First-principles data

- Hf<sub>2</sub>Sb<sub>3</sub>Sn (space group P-4m2, #115), neutral missing antimony atom (V<sub>Sb</sub>) (8-fold site), relative to the pure elements, supercell of 24 atoms: DFT (PBEsol) E<sub>f</sub> 0.68 eV